PBEsol run on Ba2ZrSnO6 (space group Fm-3m, cubic) finished: volume = 14 Å³ per atom
PBE run on Au2ScGaS4 (space group P-3m1, trigonal) finished: elastic constant C13 = 51.26 GPa, elastic constant C33 = 260.4 GPa, elastic constant C44 = 9.49 GPa, Poisson's ratio (Hill average) = 0.356, longitudinal speed of sound in a polycrystal = 3.937 km/s, transverse speed of sound in a polycrystal = 1.859 km/s
PBEsol run on Pb2SnNbO6 (space group P4/mmm, tetragonal) finished: volume = 14 Å³ per atom
PBEsol run on Fe2InP (space group P21, monoclinic), biaxially strained by -1.6% in the (100) plane finished: lattice constant a = 4.618 Å, lattice constant b = 4.626 Å, lattice constant c = 5.011 Å, density = 8.015 g/cm³, mean distance to the nearest neighbour = 2.271 Å, shortest distance from Fe to its first shell of neighbours = 2.157 Å
PBE run on PtNiGeSi (space group Pmn21, orthorhombic) finished: lattice constant a = 3.567 Å, lattice constant b = 5.509 Å, lattice constant c = 5.974 Å, density = 10.03 g/cm³, mean distance to the nearest neighbour = 2.394 Å, shortest distance from Ni to its first shell of neighbours = 2.433 Å
HSEsol run on TiSnF8, atomically thin sheet, +1% equibiaxial in-plane strain finished: ionization potential = 12.5 eV
PBE run on TiSiO4 (space group Cmmm, orthorhombic) finished: hole mass (harmonic mean over directions) = 1.899 m_e, shear modulus (Hill average) = 144.5 GPa, Young's modulus (Hill average) = 359.9 GPa
MACE-MPA-0 (machine-learned potential) run on Pb3CdSn2Te6 (space group Amm2, orthorhombic), biaxially strained by -2% in the (100) plane finished: energy relative to the unstrained cell = 8.507 meV/atom, mean in-plane stress, positive in tension = -2.163 GPa